Computed values

r²SCAN predicts that Zn_i in amorphous Zr2Al2O7 (charge state q = 0, lowest-energy site per supercell, averaged over supercells) (remark: this method missed its lab check; a learned potential made the glass; charge or spin leaves the guest in some cells) has a distance from Zn to its nearest atom of 1.95 Å.